Computed values

Stillinger-Weber (force field) gives ordered Hg0.5Zn0.5Te (space group P-4m2, no. 115) (-1.5% [110] uniaxial strain) (remark: without LO-TO splitting) a highest phonon wavenumber at q = 0 (without LO–TO splitting) of 262 1/cm.
MACE-MPA-0 (machine-learned potential) gives La2MnCoPb2 (space group P-4m2, no. 115) (remark: without LO-TO splitting) a highest phonon wavenumber at q = 0 (without LO–TO splitting) of 174 1/cm.